DFT results

| formula | space group | theory | Debye temperature from elastic wave velocities [K] |
|---|---|---|---|
| KSbTe2 | R3m | GGA-PBEsol | 177.5 |
| Hg3Zn2S5 | No. 44 | GGA-PBEsol | 215.7 |
| CaMgSe2 | R3m | PET-MAD-S 1.6 (machine-learned potential) | 340.6 |
| Ni2CuAl3 | No. 65 | HSE | 514.9 |
| Rh2Sn3Pb | Fmm2 | GGA-PBEsol | 269.0 |
| Ba2AlTe4 | P21/m | GGA-PBEsol | 165.2 |
| Ti2VMoC4 | No. 10 | GGA-PBEsol | 914.1 |
| SrCaSe6 | No. 81 | GGA-PBEsol | 255.6 |
| CaMg5N2Bi2 | No. 139 | PET-OMAD-S (machine-learned potential) | 385.4 |
| MgPbSn4S6 | No. 10 | GGA-PBEsol | 271.6 |
| BaZnBiH | No. 156 | GGA-PBEsol | 231.1 |
| SrCaAg2Au2Si4 | C222 | GGA-PBEsol | 308.0 |
| Ba2AuSb | Amm2 | PET-OMat-S (machine-learned potential) | 134.2 |
| Ga4AlAs5 | I-4m2 | PET-OMAD-S (machine-learned potential) | 320.0 |
| SrNiAu2 | No. 160 | GGA-PBEsol | 181.8 |
| Na2BaSrSb2 | No. 115 | N12 | 168.0 |